{"compound": "(H₃O)₂TeCl₆", "space_group": "R-3", "method": "r²SCAN", "magnetization M [Bohr magnetons per atom]": 0.00}
{"compound": "Nb2Mo2O11", "space_group": "Cmm2", "method": "r²SCAN+U", "magnetization M [Bohr magnetons per atom]": 0.00}
{"compound": "LiCu₂VS₄", "space_group": "P-42m", "method": "HSE", "magnetization M [Bohr magnetons per atom]": 0.00}
{"compound": "zinc metagermanate", "space_group": "Pnma", "method": "r²SCAN", "magnetization M [Bohr magnetons per atom]": 0.00}
{"compound": "LiLaGaNbN4", "space_group": "P31", "method": "r²SCAN", "magnetization M [Bohr magnetons per atom]": 0.00}
{"compound": "Bi₃Os₃O₁₁", "space_group": "Pn-3", "method": "r²SCAN", "remark": "the magnetic order is undecided", "magnetization M [Bohr magnetons per atom]": 0.04}
{"compound": "ordered IrSb₂.₂₅As₀.₇₅", "space_group": "R3", "method": "r²SCAN+rVV10", "magnetization M [Bohr magnetons per atom]": 0.00}
{"compound": "Sr₄Hf₂Ta₉Fe₁₀Sb₁₁S₄", "space_group": "I-4m2", "method": "r²SCAN", "magnetization M [Bohr magnetons per atom]": 0.00}
{"compound": "SrLaTiMoO6", "space_group": "Pc", "method": "r²SCAN+U", "magnetization M [Bohr magnetons per atom]": 0.00}
{"compound": "ordered Sn₀.₂₅Ge₀.₇₅Se", "space_group": "R3", "method": "B3LYP", "magnetization M [Bohr magnetons per atom]": 0.00}
{"compound": "gadolinium tungstate", "space_group": "P2₁3", "method": "r²SCAN", "remark": "the magnetic order is undecided", "magnetization M [Bohr magnetons per atom]": 0.00}
{"compound": "Zn2HfTiN4", "space_group": "Cc", "method": "r²SCAN", "magnetization M [Bohr magnetons per atom]": 0.00}